## α-cristobalite SiO2(101) surface with 4.9 single silanols/nm², etch step (*O)Si(OH)3 + H2O(g) → *OH + Si(OH)4(g) (H2O breaking the last Si-O back bond; once the site has reacted with 2 H2O), cell area 1.63 nm²
HSE06-D3(BJ)//r2SCAN+rVV10 results
remark: r2SCAN+rVV10 missed its lab check on barriers; a higher saddle may lie on the way
reaction barrier measured from the adsorbed initial state: 1.77 eV
transition-state energy relative to the separated reactants: 0.99 eV
reverse barrier height measured from the adsorbed product state: 1.30 eV

## Si(100)-(2×1) passivated with one H per dimer atom (two per dimer), etch step (*Ge)2(*SiH)SiH + H2O2(g) → (*Ge)2SiH(OH) + *SiH(OH) (H2O2 breaking the Si-Si dimer bond; Ge in place of two of the site's Si neighbours), 1.18 nm² supercell
RPBE//r2SCAN+rVV10 results
remark: r2SCAN+rVV10 missed its lab check on barriers; a higher saddle may lie on the way; a lower path may exist; its electronic state is in doubt; other bonds change too; the etchant has already bound at the start; the saddle may be that of another motion
activation barrier from an intermediate: 1.74 eV
transition-state energy relative to the separated reactants: 1.01 eV